NiSbO2 in C2221 | r²SCAN | magnetization M 0.26 Bohr magnetons per atom
Ti5Co4Al in P4/mmm | r²SCAN (remark: doubtful: it relaxed to a cell whose proportions differ from the given one's by over 8%) | magnetization M 0.48 Bohr magnetons per atom
Mn3FeAu8Zn4 in Pm-3m | MS2 | magnetization M 0.96 Bohr magnetons per atom
Al1 Co1 Cu1(100) slab in No. 11, thickness t = 15.4 Å | r²SCAN+rVV10 | magnetization M 0.56 Bohr magnetons per atom
Fe1 K2 O6 Ru1 in No. 166 | PBEsol | magnetization M 0.36 Bohr magnetons per atom
Al2 Fe1 Rh1(110) slab in No. 123, thickness t = 6.2 Å | PBEsol | magnetization M 0.44 Bohr magnetons per atom
Fe1 Ni2(101̄0) slab in No. 189, thickness t = 5.9 Å | PBEsol | magnetization M 1.37 Bohr magnetons per atom
EuOF in R-3m | HSE06 | magnetization M 2.00 Bohr magnetons per atom